Simulation summary

Pd3Pt3Sn2 (space group Pmmm) by r²SCAN → states at the Fermi level per eV per atom of its element (Pd 4d) 0.21, states at the Fermi level per eV per atom of its element (Pt 5d) 0.27, states at the Fermi level per eV per atom of its element (Sn 5s) 0.001, states at the Fermi level per eV per atom of its element (Sn 5p) 0.067
Sc2Zn3Ge3 (space group Pmmm) by r²SCAN → states at the Fermi level per eV per atom of its element (Sc 3d) 0.59, states at the Fermi level per eV per atom of its element (Zn 3d) 0.009, states at the Fermi level per eV per atom of its element (Ge 4s) 0.047, states at the Fermi level per eV per atom of its element (Ge 4p) 0.23
Ag7 Ca1 Ga5 (space group Imm2) by r²SCAN → states at the Fermi level per eV per atom of its element (Ca 3d) 0.46, states at the Fermi level per eV per atom of its element (Ag 4d) 0.052, states at the Fermi level per eV per atom of its element (Ga 4s) 0.11, states at the Fermi level per eV per atom of its element (Ga 4p) 0.33
Nb5 V1 W4 (space group P4/mmm) by r²SCAN → states at the Fermi level per eV per atom of its element (Nb 4d) 0.61, states at the Fermi level per eV per atom of its element (V 3d) 1.22, states at the Fermi level per eV per atom of its element (W 5d) 0.58
Nb5 Ta2 Ti2 (space group P-1) by r²SCAN → states at the Fermi level per eV per atom of its element (Ti 3d) 1.66, states at the Fermi level per eV per atom of its element (Ta 5d) 1.08, states at the Fermi level per eV per atom of its element (Nb 4d) 1.11
BaPt3 (space group R-3m) by r²SCAN → states at the Fermi level per eV per atom of its element (Ba 5d) 0.13, states at the Fermi level per eV per atom of its element (Pt 5d) 0.53
Cu1 Pd3 Sb4 Sr2 (space group P-4m2) by r²SCAN → states at the Fermi level per eV per atom of its element (Sr 4d) 0.27, states at the Fermi level per eV per atom of its element (Pd 4d) 0.27, states at the Fermi level per eV per atom of its element (Cu 3d) 0.13, states at the Fermi level per eV per atom of its element (Sb 5s) 0.046, states at the Fermi level per eV per atom of its element (Sb 5p) 0.46
Ag1 Al1 Ti2 (space group P4/mmm) by r²SCAN → states at the Fermi level per eV per atom of its element (Ti 3d) 0.88, states at the Fermi level per eV per atom of its element (Ag 4d) 0.091, states at the Fermi level per eV per atom of its element (Al 3p) 0.27
Cu1 In1 La1 (space group P-62m) by r²SCAN → states at the Fermi level per eV per atom of its element (La 5d) 0.86, states at the Fermi level per eV per atom of its element (La 4f) 0.066, states at the Fermi level per eV per atom of its element (Cu 3d) 0.069, states at the Fermi level per eV per atom of its element (In 5s) 0.022, states at the Fermi level per eV per atom of its element (In 5p) 0.40
Ag1 Ga1 Ir1 La2 (space group P21/m) by r²SCAN → states at the Fermi level per eV per atom of its element (La 5d) 0.87, states at the Fermi level per eV per atom of its element (La 4f) 0.099, states at the Fermi level per eV per atom of its element (Ir 5d) 0.30, states at the Fermi level per eV per atom of its element (Ag 4d) 0.054, states at the Fermi level per eV per atom of its element (Ga 4s) 0.050, states at the Fermi level per eV per atom of its element (Ga 4p) 0.71
MgAu5Zn6 (space group Immm) by r²SCAN → states at the Fermi level per eV per atom of its element (Au 5d) 0.048, states at the Fermi level per eV per atom of its element (Zn 3d) 0.004
Cu5 Ni5 Sr2 (space group Pmmm) by r²SCAN → states at the Fermi level per eV per atom of its element (Sr 4d) 0.12, states at the Fermi level per eV per atom of its element (Ni 3d) 0.75, states at the Fermi level per eV per atom of its element (Cu 3d) 0.098